Simulation summary

According to RPBE//rev-vdW-DF2, the reaction SiBr3Cl* → SiBr2Cl* + Br* on Si-terminated HfSi(210) (axes b < c < a) (remark: not checked against measurements) has a reaction energy for separately adsorbed reactants and products of -2.09 eV.
According to RPBE//rev-vdW-DF2, the reaction Al(Me-amd)Cl2* → AlCl2* + Me-amd* on Al/Ru-terminated RuAl(110) (Me-amd: N,N'-dimethylacetamidinate) (remark: this method puts whole depositions too far uphill) has a reaction energy for separately adsorbed reactants and products of -0.18 eV.
At the r²SCAN+rVV10//rev-vdW-DF2 level, SiH₃Cl* → SiH₂Cl* + H* on F-precovered, Si-terminated tetragonal MoSi₂(112) (16.9 F/nm²) (supercell area of 1.24 nm²) (remark: not checked against measurements; the surface itself rearranges; the layer rearranges into a higher form than its reference, and a lower one may exist; the layer has a lower arrangement that the search missed; may include a further rebuilding of the surface) shows a reaction energy for separately adsorbed reactants and products of 0.94 eV.
According to r²SCAN on r²SCAN+rVV10 geometries, the reaction Zn-O + NH3 → Zn-NH2 + H-O of one molecule with one Zn-O bond in amorphous ZnSnO₃ network (single representative site, bond length 2.1 Å, nearest neighbors 6 O for the attacked Zn and 3 Zn and 1 Sn for the leaving O, whose other bonds lie at 89°, 107° and 148° to the breaking bond) (remark: the same calculation in r2SCAN+rVV10 missed its lab check on reaction energies; a learned potential made the glass; other bonds change too; the search is unsure in glasses with a metal; the energy may include a settling of the glass) has an E(product) − E(empty glass) − E(free molecule) of 1.76 eV.